{"formula": "clean (111) surface of copper", "case": "reaction [C5H7O2]* + Zr(NMe2)4 → NMe2* + [C5H7O2]Zr(NMe2)3* (Zr(NMe2)4 = tetrakis(dimethylamido)zirconium) at a full inhibitor layer of acetylacetone (enol) (bound by Hacac → C5H7O2* + ½ H2; 2.7 per nm²), surface cell area 1.48 nm², p = 10 Pa", "xc": "transition-state theory on r2SCAN+rVV10", "remark": "not checked against measurements; a product has no bond to the surface, and might desorb; from a constrained structure, not a true saddle; the product can fall back, so it assumes a further step that takes 1 s; with estimated vibrations", "log10 of the site-normalized net reaction rate in s⁻¹ at 150 °C, with competing channels neglected": -2.1, "log10 of the site-normalized net reaction rate in s⁻¹ at 250 °C, with competing channels neglected": -2.9, "log10 of the site-normalized net reaction rate in s⁻¹ at 350 °C, with competing channels neglected": -4.1}
{"formula": "gaseous TaBr2⁻", "case": "anion of: tantalum dibromide", "xc": "ωB97M-V//ωB97X-D3(BJ)", "remark": "a ground state's spin is unsure", "spin degeneracy of the electronic ground state": 3}
{"formula": "dissociative attachment process e + SiHFI → H + SiFI⁻ in the gas phase", "xc": "r2SCAN-D4//ωB97X-D3(BJ)", "remark": "not checked against measurements", "reaction threshold energy from thermochemistry at 0 K [eV]": 0.83}
{"formula": "β-ZrF4(100) with one additional formula unit of ZrF4", "case": "reaction Zr(CH3)* + 3 F* → ZrF3(CH3)(g) at the added Zr atom (originally bonded to 6 F), 1.54 nm² supercell", "xc": "HSE06-D3(BJ)//r2SCAN+rVV10", "remark": "not checked against measurements", "E_des(etch product) [eV]": 1.65}
{"formula": "hexagonal close-packed Os", "case": "(11-20) single crystal, in-plane transport perpendicular to [0001], fully diffuse surface scattering (p = 0)", "xc": "r2SCAN + a Boltzmann size-effect model", "thin-film resistivity at 295 K and 5 nm thickness [μΩ·cm]": 16.1, "thin-film resistivity at 295 K and 10 nm thickness [μΩ·cm]": 12.1, "thin-film resistivity at 295 K and 20 nm thickness [μΩ·cm]": 10.1}
{"formula": "α-quartz SiO2", "sg": "P3221", "case": "C on O's site, charge 0, spin 1, about C1 symmetry, nucleus: Si with 3 O at 1.61 to 1.62 Å and 1 C at 1.79 Å, 1.79 Å from the atom with the most spin, the higher in isotropic coupling's size of 2 such", "xc": "PBEsol on HSE06 geometries", "remark": "the isotropic part lacks core polarization", "isotropic hyperfine constant a(²⁹Si) [MHz]": 26.4, "anisotropic part b of the silicon-29 hyperfine interaction (where A∥ = a + 2b) [MHz]": 1.64}
{"formula": "Au2Be", "sg": "I4/mmm, no. 139", "case": "crystal structure from r2SCAN", "xc": "DFT-HSE06", "G/A (ballistic) across (001) [×10¹⁵ S/m²]": 0.841, "G/A (ballistic) across (100) [×10¹⁵ S/m²]": 0.876, "G/A (ballistic) across (110) [×10¹⁵ S/m²]": 0.849, "G/A (ballistic) across (101) [×10¹⁵ S/m²]": 0.866, "G/A (ballistic) across (111) [×10¹⁵ S/m²]": 0.865}
{"formula": "CaNi2Si2", "sg": "I4/mmm, no. 139", "case": "(100) single crystal, in-plane transport perpendicular to [010], fully diffuse surface scattering (p = 0)", "xc": "r2SCAN + a Boltzmann size-effect model", "remark": "not checked against measurements; its bulk resistivity comes from a calculation that missed its lab check", "thin-film resistivity at 295 K and 5 nm thickness [μΩ·cm]": 19.9, "thin-film resistivity at 295 K and 10 nm thickness [μΩ·cm]": 16.0, "thin-film resistivity at 295 K and 20 nm thickness [μΩ·cm]": 13.9}